| crystal | symmetry | case | method | result |
|---|---|---|---|---|
| Pb₆MoW₃O₁₈ | R3 | - | DSH | computed minimum direct band gap 4.422 eV |
| SrHfSe3 | Amm2 | - | SCAN0 | computed minimum direct band gap 2.470 eV; median ħω of optical transitions 5.213 eV |
| Li2BeSiTe4 | P1 | - | HSE06 | computed minimum direct band gap 1.392 eV |
| C8H18As2O4 | C2/m | at 2 GPa | DD-RSH-CAM | computed minimum direct band gap 7.467 eV |